DFT results

[HISS] diamond-cubic Ge in Fd-3m, Bi on Ge's site next to S on Ge's site, net spin 0 μB at charge +1 and 1 μB at charge 0 (remark: it has rearranged away from the named sites; one charge is never the lowest (negative U); from an extrapolated curve; such barriers missed their lab check, and real ones can be far lower): classical electron-capture energy barrier from the crossing of the configuration-coordinate curves, initial charge +1 = 0.00 eV, classical hole capture barrier at charge 0 from the configuration coordinate diagram = 0.15 eV
[HSE06 + one-dimensional multiphonon theory] Si, defect pair of an Al substitutional and a B substitutional (AlSi–BSi), M_tot = 1 μ_B at q = -1, M_tot = 0 μ_B at q = -2 (remark: the pair isn't bound at some charges; from an extrapolated curve; other routes probably dominate; such values missed their lab check badly, and real capture can be far faster): σp (direct multiphonon, 300 K, q = -2) = 5.9e-15 cm², σp (direct multiphonon, 150 K, q = -2) = 4.6e-15 cm², σp (direct multiphonon, 450 K, q = -2) = 9.5e-15 cm², hole capture coefficient Cp at 300 K by direct multiphonon capture, initial charge state -2 = 9.1e-08 cm³/s, local Arrhenius activation energy of the cross-section for capturing a hole at charge -2, near 300 K = 0.02 eV
[ωB97X-D3(BJ)] Ru(C6H6) + PH3 → RuH(C6H6)(PH2) (gas phase, oxidative addition): internuclear distance of the reacting P–H bond in the second reactant = 1.42 Å, Mayer bond index for the P-H bond that reacts in the second reactant = 0.98, Hirshfeld partial charge on the P atom of the second reactant = 0.02 e
[HSE06] a C dangling bond (backed by three Si) with Sb in place of the C near the interface of SiO2 on the polar faces of 4H-SiC, 1.0 Å into the 4H-SiC from interface 2, the C face, (000-1), of 4H-SiC against SiO2 (remark: one site in one model; shallow levels aren't counted; its depth differs with its charge): most stable defect charge state at the valence-band edge of 4H-SiC = 1 e, q(EF = EC), 4H-SiC = 0.00 e
[PBEsol on HSE06 geometries] rutile SnO2, W incorporated on the Sn sublattice (WSn), charge +1, spin 1/2, about D2h symmetry, nucleus: Sn with 6 O at 2.06 to 2.11 Å, 3.73 Å from the atom with the most spin, mean of 4 alike (remark: sensitive to the k-mesh; the isotropic part lacks core polarization): isotropic component of the tin-119 hyperfine tensor = -240 MHz, A_dip(¹¹⁹Sn) (A∥ = A_iso + 2A_dip) = -5.36 MHz
[r2SCAN on HSE06 geometries] monoclinic HfO2, defect pair of C incorporated on the O sublattice and Y incorporated on the Hf sublattice (CO–YHf), charge 0, spin 1/2, on the O site with 3 Hf at a mean 2.08 Å, about C1 symmetry, nucleus: O with 1 C at 1.47 Å and 3 Hf at 2.22 Å, 1.47 Å from the atom with the most spin: quadrupolar coupling constant χ of oxygen-17 = -7.50 MHz, Voronoi atomic spin population ρ = 0.069 electrons
[HSE06] V_O near the GeO2/Ge(001) interface, at a depth of 0.9 Å in amorphous GeO2 from interface 2, 2-fold coordinated by Ge (remark: one site in one model; one charge is only metastable; this method missed its lab check; includes rebonding): unrelaxed charge transition level (-1 → 0, initial-state geometry) with respect to the valence band top of Ge = 0.01 eV, E_relax after vertical transition (-1 → 0) = 1.95 eV, mass-weighted displacement ΔQ between charge states 0 and -1 = 18.0 amu^½ Å
[r2SCAN with HSE06 band edges] ferroelectric TaLiO3 in R3c, #161, Pd incorporated on the Li sublattice (PdLi) (remark: a charge may not be stable): zero-phonon line energy E_ZPL for capture of an electron by the defect with charge +2 = 2.96 eV, reorganisation energy λ for electron capture by a centre of charge +2 = 1.22 eV, mean phonon energy of the q → q − 1 electron-capture transition with q = +2 = 65 meV, lower limit on the Huang–Rhys factor for electron capture by a center of charge +2 = 18.7, classical electron capture barrier ΔEb (initial charge +2) = 0.62 eV, emission linewidth at 300 K for electron capture by the +2 charge state = 0.72 eV
[DD-RSH-CAM] ZrHfO4 in P21, #4, C incorporated on the Hf sublattice (CHf), ordered phase of the alloy (remark: a further charge may be stable; the carriers may be the host's own; a charge may not be stable): q_max (stable charge states) = 3 e
[rev-vdW-DF2] atomic O adsorbed on Si-terminated Mo3Si(110) precovered with 11.1 C per nm², 1.35 nm² cell (remark: the surface itself rearranges; the layer rearranges into a lower form than its reference; may include a further rebuilding of the surface): net Bader charge of the adsorbate = -1.38 e, change in work function due to adsorption = 0.02 eV, largest harmonic frequency of the adsorbed species = 652 cm^-1
[r2SCAN] amorphous InGaZnO4, O atom (bonded to 1 In, 1 Ga and 1 Zn; 3.09 Å from the defect) at an O vacancy holding one H (charge -1; as H on metal; the missing O was bonded to 2 Ga and 1 Zn; nearest metals Ga at 1.4 Å, Zn at 1.9 Å, Ga at 2.3 Å, Ga at 3.0 Å and Zn at 3.4 Å) (remark: such values missed their lab check; a learned potential made the glass; it may ionize in a larger cell; metals trap two of the electrons, and in HSE06 such forms are almost never as stable as charge +1): oxygen-17 quadrupolar coupling C_Q = 3.92 MHz, electric-field-gradient (EFG) asymmetry η = 0.41
[RPBE] isolated Ru adatom on Cu(111) with 25% Ti in the top layer (remark: the same calculation in r2SCAN+rVV10 missed its lab check on metal adatoms; the added element's arrangement is assumed): Ead, free-atom reference (negative for exothermic adsorption) = -4.667 eV
[DD-PBE0 on HSE06 geometries] GaAs, Cr incorporated on the Ga sublattice (CrGa), charge 0, spin 3/2, about C3v symmetry, nucleus: Cr with 4 As at 2.46 to 2.47 Å, part of the defect and with the most spin: Voronoi atomic spin population ρ = 3.386 electrons
[HSE06 ΔSCF] SiO2/Si(001) stack, Si atom (bonded to 4 Si at 2.35 to 2.54 Å; 4.2 Å from the defect's centre; 6.6 Å into the Si from the other interface) at interstitial H (charge -1; 8.9 Å into the Si from the interface) in a stack (remark: atoms' shifts narrowly missed their lab check; one small model of the interface; the frozen core made Si's shifts 12% too large in test molecules): Si 2p XPS chemical shift from the mean binding energy inside the defect-free silicon = -0.77 eV
[HISS + transition-state theory with a kT/h prefactor] an O vacancy near the interface of SiO2 on the polar faces of GaN, 6.1 Å into the amorphous SiO2 from interface 1, the Ga face, (0001), of GaN against SiO2, total charge 0, reaction: Si-Si + H2 → Si-H + H-Si (remark: one path at one site in one model; may include a change elsewhere in the stack; not checked against measurements): log10(kf/s⁻¹) with zero-point energy correction at 125 °C = -13.4, log10(kf/s⁻¹) with zero-point energy correction at 400 °C = -2.4, decadic logarithm of the ZPVE-corrected rate constant of the reverse reaction in s⁻¹ at 125 °C = -37.4, decadic logarithm of the ZPVE-corrected rate constant of the reverse reaction in s⁻¹ at 400 °C = -16.6
[r2SCAN on HSE06 geometries] GaN, defect pair of Fe incorporated on the Ga sublattice and the N self-interstitial (Fe_Ga–N_i), charge -1, spin 3/2, about Cs symmetry, nucleus: N with 1 N at 1.39 Å, 2 Ga at 1.86 to 2.03 Å and 1 Fe at 1.91 Å, part of the defect, 1.91 Å from the atom with the most spin, mean of 2 alike (remark: in a test radical the isotropic part was over 25% off the all-electron value): isotropic ¹⁴N hfcc = 0.68 MHz, dipolar hyperfine coupling T of ¹⁴N (A∥ = A_iso + 2T) = -2.05 MHz
[r2SCAN+rVV10] Ru monomer at a close-packed step on Pd(100) (remark: this method missed its lab check on metal adatoms; the adatom is metastable, as it's lower once it enters or rearranges the surface; the slab's magnetism may be an artefact): atomic adsorption energy at the ascending step edge, relative to the free atom (negative if bound) = -5.357 eV
[RPBE//rev-vdW-DF2] acac ligand detachment from Ir(acac)3* to give Ir(acac)2* + acac* on Ir(211) with H preadsorbed at 5.5 × 10¹⁴ atoms/cm², 1.82 nm² cell, acac: acetylacetonate (remark: any barrier to entering the layer is left out; DFT didn't follow the whole path): TS energy vs. gas-phase reactant = 2.64 eV
[optB88-vdW//rev-vdW-DF2] the reaction Al(CH3CH(CH2)CH3)3* → Al(CH3CH(CH2)CH3)2* + CH3CH(CH2)CH3* on Al-terminated RuAl(100) precovered with 1.2 dmbd per nm², 1.61 nm² cell, dmbd: 2,3-dimethylbutadiene (remark: the same calculation in rev-vdW-DF2 missed its lab check on clean surfaces' barriers): ETS − EIS, with the adsorbed reactant as initial state = 1.22 eV
[ωB97M-V/C-PCM//B3LYP-D4] aqueous cleavage of the Ge-H bond of GeH3-H by F⁻ with NH4⁺, reactants plus 3 explicit H2O, preformed etchant complex conc. 1 M, direct non-adduct route (remark: this method missed its lab check; ωB97M-V's barriers for Ge and SiGe are far above those from measured etch rates): Δ‡G at 25 °C (greatest increase from the reactants or any preceding local minimum) = 149.3 kJ/mol, log10 of the per-bond transition state theory rate in s⁻¹ at 25 °C with 1 M preformed etchant complex = -13.4
[rev-vdW-DF2//r2SCAN+rVV10] otherwise clean InN(11-20), reaction H2O(g) + CH3* → OH* + CH4(g) (exchange with a surface group; the molecule's H atom bonds to the surface group's C atom, and the rest of the molecule stays on the surface) at a surface In atom, a neighbouring N bears H, 1.40 nm² cell (remark: not checked against measurements): barrier height referenced to the adsorbed state = 1.20 eV, saddle-point energy relative to the separated reactants = -0.04 eV
[HSE06] wurtzite AlN in P63mc, Cd on Al's site, charge +1, spin 1, about C1 symmetry, nucleus: N with 3 Al at 1.89 to 1.92 Å and 1 Cd at 2.20 Å, with the most spin, mean of 2 alike: isotropic ¹⁴N hfcc = 6.83 MHz, dipolar hyperfine coupling T of ¹⁴N (A∥ = A_iso + 2T) = 13.0 MHz, ¹⁴N NQCC = 5.06 MHz, EFG asymmetry (Vxx − Vyy)/Vzz = 0.04, Voronoi atomic spin population ρ = 0.547 electrons, site-projected net spin of s character (PAW sphere) = 0.012 electrons
[r2SCAN] amorphous In-Zn oxide (In:Zn = 2:1), Zn atom (bonded to 4 O; 3.54 Å from the defect) at an O vacancy (charge 0; the missing O was bonded to 1 In and 2 Zn; nearest metals Zn at 1.7 Å, In at 1.8 Å, Zn at 2.4 Å, In at 3.5 Å and In at 3.5 Å) (remark: not checked against measurements; a learned potential made the glass; includes a lasting rearrangement of the glass; with the core hole its sign may differ): initial-state Zn 1s core-level binding energy shift relative to the Zn average in the defect-free film = -0.07 eV, Zn 1s binding energy shift without final-state effects, relative to the same atom in the absence of the defect = 0.18 eV
[PBEsol] diffusion of the Ti self-interstitial along the Σ5 (310)[001] symmetric tilt grain boundary in rock-salt TiN (remark: not checked against measurements): defect formation energy at the boundary minus that of the same defect in bulk TiN = -7.95 eV